{"formula": "SrCaSc₂As₂O₂", "sg": "#6", "xc": "r2SCAN", "mean distance d_avg of the 2 nearest atoms from the As site [Å]": 2.909}
{"formula": "Cs₃RbAu₂As₂", "sg": "#6", "xc": "r2SCAN", "mean distance d_avg of the 2 nearest atoms from the As site [Å]": 2.501}